Simulation summary

formula & space group & system & method & Fe-57 chemical isomer shift [mm/s] \\
\hline
lithium iron phosphide (LiFeP) & P4/nmm, no. 129 & element: Fe & r²SCAN+rVV10, calibrated & 0.24 \\